{"compound": "monoclinic HfO2", "space_group": "P2_1/c, #14", "system": "Si–N complex (Si_Hf–N_i), charge 0, spin 1/2, about C1 symmetry, nucleus: Hf with 7 O at 2.03 to 2.36 Å and 1 N at 2.77 Å, 2.77 Å from the atom with the most spin", "method": "hybrid DFT (HSE06)", "remark": "this charge is never the stable one; the isotropic part lacks core polarization", "smallest-magnitude principal value of the ¹⁷⁷Hf hyperfine tensor [MHz]": 19.2, "principal component of A(¹⁷⁷Hf) with the second-largest magnitude [MHz]": 20.0, "¹⁷⁷Hf principal hyperfine coupling constant (largest in magnitude) [MHz]": 27.5}